r2SCAN meta-GGA gives Lu2Mn2Si2C (C2/m) a largest atomic moment of 2.23 μB, a magnetisation of 0.00 T, a size of the spin polarisation at Fermi level of 0.00 % and a lead of parallel spins over the best other order of -79 meV per magnetic atom.